Calculated properties

| formula | symmetry | case | theory | remark | log10 of the solubility in N atoms per host atom (100 °C) | log10 of the solubility in N atoms per host atom (400 °C) | log10 of the solubility in N atoms per host atom (800 °C) |
|---|---|---|---|---|---|---|---|
| cubic Al | Fm3̄m | interstitial N (Nᵢ), in equilibrium with N₂ at 1 bar, compound phases excluded | PBEsol on rescaled r2SCAN geometries | the same calculation in r2SCAN missed its lab check on heats of solution; beyond the dilute limit, so only a formal value | 7.4 | 2.2 | -0.2 |
| cubic Cu | Fm3̄m | interstitial N (Nᵢ), in 1 bar NH₃ + 1 bar H₂, provided no compound precipitates | PBEsol on rescaled r2SCAN geometries | the same calculation in r2SCAN missed its lab check on heats of solution | -36.4 | -19.6 | -11.6 |
| hexagonal Hf | P6₃/mmc | interstitial N (Nᵢ), in equilibrium with N₂ at 1 bar, compound phases excluded | PBEsol on rescaled r2SCAN geometries | the same calculation in r2SCAN missed its lab check on heats of solution; beyond the dilute limit, so only a formal value | 51.3 | 26.5 | 15.0 |
| cubic Pt | Fm3̄m | interstitial N (Nᵢ), in 1 bar NH₃ + 1 bar H₂, provided no compound precipitates | r2SCAN | this method missed its lab check on heats of solution; run without spin, though r2SCAN would give the crystal moments | -34.5 | -18.6 | -11.0 |
| Rh | Fm-3m | interstitial N, under 1 bar of N2, if no compound forms | RPBE on rescaled r2SCAN geometries | the same calculation in r2SCAN missed its lab check on heats of solution | -30.6 | -18.9 | -13.4 |
| cubic Ir | Fm3̄m | interstitial N (Nᵢ), in 1 bar NH₃ + 1 bar H₂, provided no compound precipitates | PBEsol on rescaled r2SCAN geometries | the same calculation in r2SCAN missed its lab check on heats of solution | -49.9 | -27.1 | -16.4 |
| cubic Co | Fm3̄m | N bound to a monovacancy, FM, equilibrium vacancies, p(NH₃) = p(H₂) = 1 bar, compound formation neglected | PBEsol on rescaled RPBE geometries | not checked against measurements | -27.9 | -14.6 | -8.2 |
| tetragonal TiAl | P4/mmm | interstitial N (Nᵢ), in 1 bar NH₃ + 1 bar H₂, provided no compound precipitates | PBEsol on rescaled r2SCAN geometries | not checked against measurements; run without spin, though r2SCAN would give the crystal moments; beyond the dilute limit, so only a formal value | 22.6 | 12.9 | 8.7 |
| hexagonal Ti | P6₃/mmc | N bound to a monovacancy, equilibrated vacancies, P_N₂ = 1 bar, provided no compound phase forms | r2SCAN | not checked against measurements; a site further from the vacancy may bind it more; beyond the dilute limit, so only a formal value | 20.2 | 9.5 | 4.6 |
| cubic AuAl₂ | Fm3̄m | interstitial N (Nᵢ), in equilibrium with N₂ at 1 bar, compound phases excluded | PBEsol on rescaled r2SCAN geometries | not checked against measurements | -21.1 | -13.3 | -9.5 |
| orthorhombic RhSi | Pnma | interstitial N (Nᵢ), in equilibrium with N₂ at 1 bar, compound phases excluded | PBEsol on rescaled r2SCAN geometries | not checked against measurements | -31.7 | -19.8 | -14.2 |
| Ni3Si | Pm-3m | interstitial N, under 1 bar of N2, if no compound forms | PBEsol on rescaled r2SCAN geometries | not checked against measurements | -27.9 | -17.9 | -13.2 |